Calculated properties

We ran RPBE on Ti-for-Sc substitution at the Σ11 (113)[1-10] STGB of L1₂-ordered Al3Sc (0.9 solute atoms per nm²) (remark: not checked against measurements) and found that its segregation energy at the most favorable site relative to the corresponding bulk Al3Sc site, negative if segregating is -0.17 eV.